Simulation summary

DD-r2SCAN predicts that Mn on the Zr site (MnZr) in monoclinic O₂Zr in P2₁/c, #14 (μ_tot(q = 0) = 3 μB, μ_tot(q = -1) = 4 μB) (remark: the host also self-traps holes; such values missed their lab check) has an E_em^vert (h⁺ capture, initial q = -1) of 0.92 eV and a vertical absorption energy for exciting a valence band electron to the defect at charge 0 of 3.59 eV.

optB88-vdW//rev-vdW-DF2 gives the reaction ScCp2Cl* + H* → ScCp2* + HCl* on Al/Sc-terminated Al3Sc(111) precovered with 10.3 H per nm² (slab cell with a surface area of 2.03 nm²) (remark: the same calculation in rev-vdW-DF2 missed its lab check on clean surfaces' barriers; the saddle has no imaginary mode on a rigid slab) a barrier height from the separately adsorbed reactants of 1.81 eV.

DFT-r2SCAN gives an In atom (bonded to 5 O; 3.92 Å from the defect) at an O vacancy holding two H (charge +2; as one H on metal and a hydroxyl; the missing O was bonded to 4 In; nearest metals In at 1.9 Å, In at 2.4 Å, In at 2.5 Å, In at 2.9 Å and Zn at 3.5 Å) in amorphous InZnO_x (In/Zn = 2/1) (remark: not checked against measurements; a learned potential made the glass; without the cell's charged background, about 0.2 eV higher per unit of positive charge; with the core hole its sign may differ) an In 1s BE shift (initial state only) vs. mean In BE of the defect-free film of -0.11 eV and a ΔE_B(In 1s, initial state) with respect to the same site in the defect-free cell of 0.19 eV.

optB88-vdW//rev-vdW-DF2 gives AlH₃(N(CH₃)₃)* → AlH₂(N(CH₃)₃)* + H* on Mo(110) precovered with 8.0 Cl per nm² (slab cell with a surface area of 1.12 nm²) (remark: the same calculation in rev-vdW-DF2 missed its lab check on clean surfaces' barriers; the barrier may be too high, as the path starts above the reactants' lowest state; the saddle has no imaginary mode on a rigid slab; the layer rearranges into a higher form than its reference, and a lower one may exist) a transition-state energy relative to the gas-phase reactant of -1.25 eV and a transition-state energy relative to that on the clean surface, both referenced to the gas phase of 2.08 eV.

RPBE//r2SCAN+rVV10 predicts that the reaction N-H* + SiBr4 → N-SiBr3* + HBr (first ligand exchange) on β-Si₃N₄(0001) with respective NH₂ and NH surface densities of 6.0 and 6.0 nm⁻² (A_cell = 1.50 nm²) (remark: r2SCAN+rVV10 missed its lab check on barriers) has an E_a as the largest rise from a minimum to a saddle point of 1.01 eV, an energy of the transition state with respect to the infinitely separated reactants of 1.29 eV and a reverse energy barrier, maximum climb from a local minimum to a saddle point of 0.17 eV.

r2SCAN+rVV10 predicts that the band of the O-H stretch of OH bonded to two Hf (the lower in wavenumber of 2 such; one mode per cell) at the reacting site before the step O-H* + O-HfCl3* → (O)2HfCl2* + HCl (earlier: HfCl4 binds at O-H and loses Cl as HCl) on amorphous HfO₂ with a surface OH density of 6.7 nm⁻² (1.2 nm² per periodic cell) (remark: such values missed their lab check in r2SCAN+rVV10; one small patch, and a learned potential made the glass) has a wave number (harmonic) of 3753 cm^-1, a ν_anh (Morse estimate) of 3566 cm^-1 and a harmonic wavenumber ν̃ of the deuterated analogue (D instead of H) of 2730 cm^-1.

G₀W₀@r2SCAN + r2SCAN relaxation energies gives N on the O site (NO) in zircon (O₄SiZr) (remark: an unsure finite-size correction; the carriers may be the host's own; a charge may not be stable; the host's gap may be too narrow; not converged with the cell's size; not checked against measurements) an ε(5+/4+) − E_v of 0.49 eV.

DFT-HSE06 gives Ga on the Al site neighboring F on the O site (GaAl–FO) in θ-Al₂O₃ in C2/m, #12 (charge 0, spin 1/2, on the Al site with 4 O at a mean 1.77 Å and the O site with 3 Al at a mean 1.83 Å, about Cs symmetry, nucleus: O with 1 Ga at 1.89 Å and 3 Al at 1.89 to 1.92 Å, 1.89 Å from the atom with the most spin) (remark: this charge is never the stable one) a ¹⁷O HFC principal value A_ii (lowest in magnitude) of -116 MHz, an intermediate-magnitude principal value of the ¹⁷O hyperfine tensor of -116 MHz, a largest-magnitude principal value of the ¹⁷O hyperfine tensor of -159 MHz and a core spin-polarisation contribution to A_iso(¹⁷O) of 9.65 MHz.